{"formula": "amorphous zirconium aluminum oxynitride (Zr0.77Al0.23O1.191N0.463)", "xc": "r2SCAN+rVV10", "remark": "a learned potential made the glass", "mass density (ρ) [g/cm^3]": 5.075, "elastic modulus [GPa]": 143, "mean cationic coordination number ⟨CN⟩": 5.73, "mean bond distance [Å]": 2.093, "formation energy per atom [eV per atom]": -2.95}
{"formula": "amorphous Ti0.5Al0.3Hf0.2O1.85", "xc": "r2SCAN+rVV10", "remark": "a learned potential made the glass", "mass density (ρ) [g/cm^3]": 5.056, "elastic modulus [GPa]": 144, "mean cationic coordination number ⟨CN⟩": 5.57, "mean bond distance [Å]": 1.947, "formation energy per atom [eV per atom]": -3.37}
{"formula": "amorphous Hf0.5Si0.3Ta0.2O2.1", "xc": "r2SCAN+rVV10", "remark": "a learned potential made the glass", "mass density (ρ) [g/cm^3]": 6.772, "elastic modulus [GPa]": 105, "mean cationic coordination number ⟨CN⟩": 5.39, "mean bond distance [Å]": 1.959, "formation energy per atom [eV per atom]": -3.31}
{"formula": "amorphous Al0.39Ti0.36Nb0.25O1.93", "xc": "r2SCAN+rVV10", "remark": "a learned potential made the glass", "mass density (ρ) [g/cm^3]": 3.943, "elastic modulus [GPa]": 124, "mean cationic coordination number ⟨CN⟩": 5.28, "mean bond distance [Å]": 1.909, "formation energy per atom [eV per atom]": -3.13}
{"formula": "amorphous Ti0.75La0.19Ta0.06O1.94", "xc": "r2SCAN+rVV10", "remark": "a learned potential made the glass", "mass density (ρ) [g/cm^3]": 4.809, "elastic modulus [GPa]": 116, "mean cationic coordination number ⟨CN⟩": 6.13, "mean bond distance [Å]": 2.100, "formation energy per atom [eV per atom]": -3.41}
{"formula": "amorphous Zr0.56Ti0.44Ox", "xc": "r2SCAN+rVV10", "remark": "a learned potential made the glass", "mass density (ρ) [g/cm^3]": 4.841, "elastic modulus [GPa]": 132, "mean cationic coordination number ⟨CN⟩": 6.21, "mean bond distance [Å]": 2.058, "formation energy per atom [eV per atom]": -3.50}
{"formula": "amorphous Ti0.52Hf0.36Al0.12O1.94", "xc": "r2SCAN+rVV10", "remark": "a learned potential made the glass", "mass density (ρ) [g/cm^3]": 5.975, "elastic modulus [GPa]": 134, "mean cationic coordination number ⟨CN⟩": 5.82, "mean bond distance [Å]": 1.997, "formation energy per atom [eV per atom]": -3.44}
{"formula": "amorphous As38Te34.1Se27.9", "xc": "a learned potential", "mass density (ρ) [g/cm^3]": 4.890, "number density n [atoms/nm³]": 31.32, "average coordination number": 2.438}
{"formula": "amorphous Zr0.51Al0.25Si0.12Ta0.12O1.94", "xc": "r2SCAN+rVV10", "remark": "a learned potential made the glass", "mass density (ρ) [g/cm^3]": 5.013, "elastic modulus [GPa]": 121, "mean cationic coordination number ⟨CN⟩": 5.59, "mean bond distance [Å]": 2.002, "formation energy per atom [eV per atom]": -3.38}
{"formula": "amorphous Si58Sr28Y14 oxynitride with 36% N", "xc": "a learned potential", "mass density (ρ) [g/cm^3]": 3.672, "number density n [atoms/nm³]": 71.05, "mean cationic coordination number": 5.178}
{"formula": "amorphous Se0.58Ge0.14S0.14Te0.14", "xc": "r2SCAN+rVV10", "remark": "a learned potential made the glass", "mass density (ρ) [g/cm^3]": 4.180, "elastic modulus [GPa]": 13.2, "average coordination number": 2.30, "mean bond distance [Å]": 2.390, "formation energy per atom [eV per atom]": -0.0432}
{"formula": "amorphous aluminum yttrium oxynitride (Al0.53Y0.47O0.83N0.447)", "xc": "r2SCAN+rVV10", "remark": "a learned potential made the glass", "mass density (ρ) [g/cm^3]": 4.182, "elastic modulus [GPa]": 131, "mean cationic coordination number ⟨CN⟩": 4.98, "mean bond distance [Å]": 2.111, "formation energy per atom [eV per atom]": -2.77}
{"formula": "amorphous hafnium barium aluminum oxynitride (Hf0.81Ba0.14Al0.05O1.451N0.256)", "xc": "r2SCAN+rVV10", "remark": "a learned potential made the glass", "mass density (ρ) [g/cm^3]": 8.574, "elastic modulus [GPa]": 121, "mean cationic coordination number ⟨CN⟩": 6.20, "mean bond distance [Å]": 2.225, "formation energy per atom [eV per atom]": -3.33}
{"formula": "amorphous In0.52Al0.35Ga0.08Zn0.05O1.47", "xc": "r2SCAN+rVV10", "remark": "a learned potential made the glass", "mass density (ρ) [g/cm^3]": 5.358, "elastic modulus [GPa]": 105, "mean cationic coordination number ⟨CN⟩": 4.92, "mean bond distance [Å]": 2.005, "formation energy per atom [eV per atom]": -2.27}
{"formula": "amorphous Sb30In7Te63", "xc": "r2SCAN+rVV10", "remark": "a learned potential made the glass", "mass density (ρ) [g/cm^3]": 5.812, "elastic modulus [GPa]": 20.8, "average coordination number": 2.71, "mean bond distance [Å]": 2.878, "formation energy per atom [eV per atom]": -0.0475}
{"formula": "amorphous hafnium aluminum silicon oxynitride (Hf0.55Al0.23Si0.22O1.191N0.463)", "xc": "r2SCAN+rVV10", "remark": "a learned potential made the glass", "mass density (ρ) [g/cm^3]": 6.949, "elastic modulus [GPa]": 149, "mean cationic coordination number ⟨CN⟩": 5.20, "mean bond distance [Å]": 1.989, "formation energy per atom [eV per atom]": -2.84}
{"formula": "amorphous Ta-La-O (cation ratio Ta:La = 88:12)", "xc": "r2SCAN+rVV10", "remark": "a learned potential made the glass", "mass density (ρ) [g/cm^3]": 7.326, "elastic modulus [GPa]": 84.3, "mean cationic coordination number ⟨CN⟩": 5.87, "mean bond distance [Å]": 2.052, "formation energy per atom [eV per atom]": -3.12}
{"formula": "amorphous In0.56Mg0.21Ga0.16Zn0.07O1.36", "xc": "r2SCAN+rVV10", "remark": "a learned potential made the glass", "mass density (ρ) [g/cm^3]": 5.913, "elastic modulus [GPa]": 112, "mean cationic coordination number ⟨CN⟩": 5.15, "mean bond distance [Å]": 2.085, "formation energy per atom [eV per atom]": -2.00}
{"formula": "amorphous Si0.57Al0.24Zr0.19O1.88", "xc": "r2SCAN+rVV10", "remark": "a learned potential made the glass", "mass density (ρ) [g/cm^3]": 2.992, "elastic modulus [GPa]": 89.2, "mean cationic coordination number ⟨CN⟩": 4.41, "mean bond distance [Å]": 1.778, "formation energy per atom [eV per atom]": -3.11}
{"formula": "amorphous Si0.45Al0.32P0.23O1.96", "xc": "r2SCAN+rVV10", "remark": "a learned potential made the glass", "mass density (ρ) [g/cm^3]": 2.429, "elastic modulus [GPa]": 71.7, "mean cationic coordination number ⟨CN⟩": 4.04, "mean bond distance [Å]": 1.644, "formation energy per atom [eV per atom]": -2.88}
{"formula": "amorphous Al0.39Zr0.39Ga0.17Ti0.05O1.72", "xc": "r2SCAN+rVV10", "remark": "a learned potential made the glass", "mass density (ρ) [g/cm^3]": 4.549, "elastic modulus [GPa]": 132, "mean cationic coordination number ⟨CN⟩": 5.39, "mean bond distance [Å]": 1.983, "formation energy per atom [eV per atom]": -3.21}
{"formula": "amorphous Ge27Sb26Se28S19", "xc": "r2SCAN+rVV10", "remark": "a learned potential made the glass", "mass density (ρ) [g/cm^3]": 4.731, "elastic modulus [GPa]": 27.1, "average coordination number": 2.83, "mean bond distance [Å]": 2.525, "formation energy per atom [eV per atom]": -0.115}
{"formula": "amorphous Hf64Zr36 oxide", "xc": "r2SCAN+rVV10", "remark": "a learned potential made the glass", "mass density (ρ) [g/cm^3]": 8.020, "elastic modulus [GPa]": 148, "mean cationic coordination number ⟨CN⟩": 6.39, "mean bond distance [Å]": 2.114, "formation energy per atom [eV per atom]": -3.70}
{"formula": "amorphous Al0.47Ca0.36Si0.17O1.41", "xc": "r2SCAN+rVV10", "remark": "a learned potential made the glass", "mass density (ρ) [g/cm^3]": 2.921, "elastic modulus [GPa]": 92.2, "mean cationic coordination number ⟨CN⟩": 4.85, "mean bond distance [Å]": 2.036, "formation energy per atom [eV per atom]": -3.25}
{"formula": "Fe0.65B0.28Ni0.07 glass", "xc": "DFT (r2SCAN)", "remark": "a learned potential made the glass", "mass density (ρ) [g/cm^3]": 7.292, "average coordination number": 12.0, "mean bond distance [Å]": 2.416, "formation energy per atom [eV per atom]": -0.0241}
{"formula": "amorphous In0.69Ga0.21Al0.1Ox", "xc": "r2SCAN+rVV10", "remark": "a learned potential made the glass", "mass density (ρ) [g/cm^3]": 6.194, "elastic modulus [GPa]": 103, "mean cationic coordination number ⟨CN⟩": 5.19, "mean bond distance [Å]": 2.072, "formation energy per atom [eV per atom]": -1.96}
{"formula": "amorphous Sn63Ga27W10 oxide", "xc": "r2SCAN+rVV10", "remark": "a learned potential made the glass", "mass density (ρ) [g/cm^3]": 6.303, "elastic modulus [GPa]": 118, "mean cationic coordination number ⟨CN⟩": 5.46, "mean bond distance [Å]": 2.007, "formation energy per atom [eV per atom]": -1.84}
{"formula": "amorphous Zr0.69Sr0.18Ti0.13O1.82", "xc": "r2SCAN+rVV10", "remark": "a learned potential made the glass", "mass density (ρ) [g/cm^3]": 5.058, "elastic modulus [GPa]": 115, "mean cationic coordination number ⟨CN⟩": 6.37, "mean bond distance [Å]": 2.201, "formation energy per atom [eV per atom]": -3.58}
{"formula": "amorphous Sn0.66Zn0.18Ge0.16O1.82", "xc": "r2SCAN+rVV10", "remark": "a learned potential made the glass", "mass density (ρ) [g/cm^3]": 6.129, "elastic modulus [GPa]": 115, "mean cationic coordination number ⟨CN⟩": 5.47, "mean bond distance [Å]": 2.025, "formation energy per atom [eV per atom]": -1.72}
{"formula": "amorphous Ge18S70.5Te11.5", "xc": "a learned potential", "mass density (ρ) [g/cm^3]": 2.786, "number density n [atoms/nm³]": 33.34, "average coordination number": 2.377}
{"formula": "amorphous Se0.79Te0.1Si0.06As0.05", "xc": "r2SCAN+rVV10", "remark": "a learned potential made the glass", "mass density (ρ) [g/cm^3]": 4.264, "elastic modulus [GPa]": 13.2, "average coordination number": 2.19, "mean bond distance [Å]": 2.400, "formation energy per atom [eV per atom]": -0.00695}
{"formula": "amorphous Sn0.34Al0.32In0.2Ga0.14O1.67", "xc": "r2SCAN+rVV10", "remark": "a learned potential made the glass", "mass density (ρ) [g/cm^3]": 5.602, "elastic modulus [GPa]": 132, "mean cationic coordination number ⟨CN⟩": 5.24, "mean bond distance [Å]": 1.992, "formation energy per atom [eV per atom]": -2.22}